HSE06 on r2SCAN geometries gives an ordered alloy with Ge on 1 of 2 Si sites in Si (Fd-3m) (neutral SiGe cell of symmetry F-43m, in tension along [111], other stresses relaxed) (remark: not checked against measurements; earlier instabilities weren't tested) an ideal tensile strength estimated at the r2SCAN peak strain of 18.9 GPa. rev-vdW-DF2 predicts that the (011) face of Ni$_2$Si (#62) (outer planes as cut: Ni2/Ni2/Ni2/Si2 at depths of 0.0/0.3/1.2/1.4 Å, axes: 5.0 × 3.7 × 7.0 Å) (remark: not checked against measurements) has an electron work function of 5.03 eV. In experiments on Ni2Si (Pnma), the work function is 4.9 eV. DFT-r2SCAN gives H_i defect in amorphous Ga-Zn oxide, cation ratio Ga:Zn = 1:1 (charge -1, with H bonded to Ga at 1.60 Å, Zn at 1.75 Å, and 2.67 Å from the nearest O) (remark: a learned potential made the glass; this method's wavenumbers just missed their lab check) a highest H vibrational frequency in the harmonic approximation of 1913 cm⁻¹ and a H Bader charge of -0.46 e. transition-state theory on r2SCAN+rVV10 with RPBE's prefactor gives an isolated Ru adatom on Co(0001) with 25% Pd in the top layer (remark: not checked against measurements; the added element's arrangement is assumed; the prefactor is assumed, and may be tenfold off) an adatom-surface atom exchange rate per path at 25 °C of 7.4e-13 s⁻¹, an adatom-surface atom exchange rate per path at 100 °C of 7.4e-08 s⁻¹, an adatom-surface atom exchange rate per path at 250 °C of 0.037 s⁻¹ and an adatom-surface atom exchange rate per path at 400 °C of 54 s⁻¹. DD-PBE0 on r2SCAN geometries predicts that an extra Mo atom in amorphous Si2N2O (mean over cells' lowest sites) (remark: not checked against measurements; a learned potential made the glass; the guest binds to a flaw of the glass in some cells) has a (3+/2+) CTL above the VBM of 0.80 eV, a (2+/+) CTL above the VBM of 2.06 eV and a (+/0) CTL above the VBM of 2.66 eV. DFT-PBEsol gives the point defect Be$_{Si}$ in β-Si$_3$N$_4$ (#176) (charge -2) an on-site force constant of Be along the softest direction of 12.0 eV/Å², a Be self-force constant in the principal direction of intermediate stiffness of 13.2 eV/Å² and a largest eigenvalue of the on-site force-constant matrix of Be of 14.0 eV/Å². PBEsol on HSE06 geometries predicts that an O vacancy with added 2 F (charge 0; 1.5 Å into the amorphous InGaZnO4 from the interface; nearest its centre are F at 1.0 Å, Zn at 1.5 Å and F at 1.7 Å) in a stack of a-SiO$_2$ on a-InGaZnO$_4$ (model 2) (remark: atoms' shifts narrowly missed their lab check; one small model of the interface; includes a wider rearrangement of the stack) has a defect-induced initial-state In 3d CLS of a single atom at 3.5 Å from the centre of the defect of 0.26 eV, a defect-induced initial-state O 1s CLS of a single atom at 3.7 Å from the centre of the defect of 0.19 eV, a defect-induced initial-state O 1s CLS of a single atom at 4.0 Å from the centre of the defect of 0.17 eV, a defect-induced initial-state Zn 2p CLS of a single atom at 4.1 Å from the centre of the defect of -0.17 eV, a defect-induced initial-state O 1s CLS of a single atom at 4.4 Å from the centre of the defect of 0.23 eV and a defect-induced initial-state Ga 2p CLS of a single atom at 4.6 Å from the centre of the defect of -0.20 eV. r2SCAN+rVV10//rev-vdW-DF2 predicts that bond scission in C$_2$H$_2$* yielding CHC* + H* on hexagonal MoSi$_2$(10-11) terminated by Si atoms (remark: the same calculation in rev-vdW-DF2 missed its lab check) has an E$_a$ from the adsorbed reactant of 1.45 eV and an E$_{TS}$ − E(gas-phase reactant) of -1.54 eV. r2SCAN on HSE06 geometries gives a C$_{O}$-F$_{i}$ pair in alpha-quartz SiO$_2$ (#154) (charge 0, spin 1/2, about C1 symmetry, nucleus: Si with 3 O at 1.61 Å and 1 C at 1.82 Å, 1.82 Å from the atom with the most spin, mean of 2 alike) (remark: the isotropic part lacks core polarization) an isotropic part of the ²⁹Si hyperfine tensor of 52.4 MHz and an axial component b of the ²⁹Si hyperfine tensor (A∥ = a + 2b) of -2.10 MHz. r2SCAN+rVV10 predicts that H2O adsorbed on a full inhibitor layer of butylphosphonic acid (bound by BuPO3H2 + OH* → PC4H10O3* + H2O; 3.4 per nm²) on amorphous TiO2 with 4.1 OH per nm² (1.46 nm² cell) (remark: one patch of a glass that a learned potential made) has a shortest O–H distance between the molecule and the surface (O in the molecule, H in the surface) of 1.60 Å, a shortest H–O distance between the molecule and the surface (H in the molecule, O in the surface) of 1.95 Å and a Q$_{Bader}$(adsorbate) of 0.02 e. r2SCAN+rVV10 predicts that an antiparallel-stacked PtS$_2$ bilayer in the AbC AcB configuration (sites lettered from the bottom, anions in capitals, in an applied vertical field D/ε0, positive upward, atoms held fixed, steps are vacuum above minus below, without the applied field's own drop) (remark: not checked against measurements) has an electrostatic potential step Δφ at 2 V/nm of 1919.0 mV. PBEsol (partly with r2SCAN force constants) + T-matrix and Boltzmann transport gives the point defect Li$_{Al}$ in AlN (charge -2, no free-carrier scattering, 1e20 defects/cm³, 300 K, relaxation-time approximation) (remark: the same calculation in r2SCAN missed its lab check on dopants that give free carriers; the defect's scattering is probably a little low) a phonon frequency at 50% thermal conductivity accumulation of 4.0 THz and a MFP below which phonons contribute 50% of the lattice thermal conductivity of 360 nm.